DFT results

1. rutile SnO2 in P42/mnm, -2.4% biaxial strain in the (001) plane: LDA directional harmonic mean hole mass ⟨1/mh*⟩⁻¹ 1.397 m₀, E_strain 14.02 meV per atom, average of the two in-plane principal stresses (tension taken as positive) -8.248 GPa
2. BeZnS2 in P-4m2, +0.5% uniaxial strain along [100]: PBE directional harmonic mean hole mass ⟨1/mh*⟩⁻¹ 0.451 m₀, E_strain 0.146 meV per atom, uniaxial normal stress (compression negative) 0.596 GPa
3. antifluorite Li2Se in Fm-3m, at 1.5 GPa: PBEsol directional harmonic mean hole mass ⟨1/mh*⟩⁻¹ 0.547 m₀, shear modulus (VRH average) 28.61 GPa, isotropic Young's modulus in the Voigt–Reuss–Hill (VRH) scheme 69.71 GPa, elastic constant C11 75.32 GPa, elastic constant C12 24.26 GPa
4. rhombohedral BiCsSe2 in No. 166, in the unit cell of TlBiSe2: LDA directional harmonic mean hole mass ⟨1/mh*⟩⁻¹ 0.510 m₀
5. tetragonal ordered Ga0.5Al0.5P in No. 115, biaxially strained by +1.2% in the (110) plane: PBE directional harmonic mean hole mass ⟨1/mh*⟩⁻¹ 0.271 m₀
6. wurtzite zinc monoxide: r²SCAN directional harmonic mean hole mass ⟨1/mh*⟩⁻¹ 0.562 m₀ [expt.: hole mass = 0.59 m_e (wurtzite)]
7. trigonal CuScS2 in No. 156, -0.8% [0001] uniaxial strain: PBEsol directional harmonic mean hole mass ⟨1/mh*⟩⁻¹ 0.396 m₀, E_strain 0.513 meV per atom, uniaxial normal stress (compression negative) -1.058 GPa
8. antifluorite Li2Te in Fm-3m, +2.4% uniaxial strain along [111]: vdW-DF directional harmonic mean hole mass ⟨1/mh*⟩⁻¹ 0.541 m₀, E_strain 2.240 meV per atom, uniaxial normal stress (compression negative) 1.013 GPa
9. antifluorite dirubidium selenide, (001) in-plane biaxial strain of -2.25%, no out-of-plane cell relaxation: PBEsol (remark: doubtful) directional harmonic mean hole mass ⟨1/mh*⟩⁻¹ 2.149 m₀
10. tetragonal ordered In0.5Al0.5P in No. 115, in the unit cell of GaAlP2: PBE directional harmonic mean hole mass ⟨1/mh*⟩⁻¹ 0.278 m₀
11. α-anhydrous beryllium sulfate, biaxially strained by -2.4% in the (001) plane: LDA (remark: doubtful) directional harmonic mean hole mass ⟨1/mh*⟩⁻¹ 3.524 m₀
12. cristobalite-type boron orthophosphate in No. 82, under 1.5 GPa pressure: PW91 (remark: doubtful) directional harmonic mean hole mass ⟨1/mh*⟩⁻¹ 3.700 m₀
13. rhombohedral calcium carbodiimide (CaCN2) in No. 166, biaxially strained by +0.8% in the (0001) plane: PBE directional harmonic mean hole mass ⟨1/mh*⟩⁻¹ 0.872 m₀, E_strain 0.611 meV per atom, average of the two in-plane principal stresses (tension taken as positive) 0.811 GPa
14. rhombohedral potassium lanthanum sulfide (KLaS2) in No. 166: LDA directional harmonic mean hole mass ⟨1/mh*⟩⁻¹ 0.748 m₀
15. rhombohedral TlNaSe2 in No. 166: r²SCAN (remark: doubtful) directional harmonic mean hole mass ⟨1/mh*⟩⁻¹ 0.716 m₀
16. cubic plumbous chloride (PbCl2) in No. 225, in the unit cell of BaCl2: PBEsol directional harmonic mean hole mass ⟨1/mh*⟩⁻¹ 1.748 m₀